Calculated properties

β-O₂Pt [Pnnm], -4.5% [001] uniaxial strain, lateral dimensions fixed by WC -> lowest optical-branch frequency at the BZ center (negative for an imaginary mode) 181.2 1/cm
HfTiGe [I4/mmm] by DFT (r2SCAN) -> E_f -0.73 eV per atom
monoclinic HfRh₄Ta₃ [Cm] by optB88-vdW (remark: doubtful: it includes the strain energy of another functional's geometry) -> mixing energy relative to TaRh and HfRh in the P21/m structure 33.86 meV per atom
Nb2FeZn3 [R-3m] by DFT (PBEsol) -> polycrystalline transverse sound velocity 3.196 km/s, elastic-constant Debye temperature T_D 439.0 K
rhombohedral AlGa₃P₂Sb₂ [R3m] by PET-OMat-S (machine-learned potential) -> E_f -0.21 eV per atom
tetragonal AuNaORb₂ [P4/mmm] by hybrid DFT (HSE06) -> calculated minimum vertical band gap 1.761 eV
orthorhombic NO₂PbSb [Ima2] by revPBE0 -> cell volume per atom 13.5 Å^3/atom
trigonal Al₃As₃GaSb [P3m1], biaxial ε_∥ = -1.2%, (0001) plane by MS2 -> strain energy per atom 3.606 meV per atom, mean biaxial stress (tension positive) -1.964 GPa
hexagonal CeHS [P6₃/mmc], using the CeSeH cell parameters by DFT-LDA -> density of states within about 0.2 eV of the Fermi energy 2.452 states/eV per atom, spin polarization around the Fermi energy 92.44 %, largest single-site spin moment (m_max) 0.893 μB
trigonal Al₄AsIn₂P₅ [P3m1] by PET-OMAD-S (machine-learned potential) -> bulk modulus B_0 74 GPa
hexagonal MgSi₄Sr [P6/mmm] by DFT (PBEsol) -> cell volume per atom 19.0 Å^3/atom
tetragonal CoGeMg [P4/nmm], biaxial ε_∥ = +0.75%, (001) plane by DFT (PBEsol) -> density of states within about 0.2 eV of the Fermi energy 0.650 states/eV per atom, strain energy per atom 1.036 meV per atom, mean biaxial stress (tension positive) 1.222 GPa
rhombohedral As₂CSr [R-3m] by DFT (PBEsol) -> directionally averaged hole effective mass (harmonic mean) 0.181 m₀, second-order elastic constant C11 28.45 GPa, second-order elastic constant C12 23.83 GPa, second-order elastic constant C13 22.04 GPa, second-order elastic constant C33 41.73 GPa
trigonal CdS₃TeZn₃ [P3m1] by r²SCAN+D4 -> E_f -0.78 eV per atom
Pd3Si2 [R-3m], +2.4% biaxial strain in the (0001) plane by DFT (r2SCAN) -> lowest optical-branch frequency at the BZ center (negative for an imaginary mode) 59.96 1/cm
hexagonal CsO₂Sc [P6₃/mmc], using the CsLuO₂ cell parameters by DFT (r2SCAN) (remark: without LO-TO splitting) -> highest-frequency Γ mode without LO–TO splitting 523 1/cm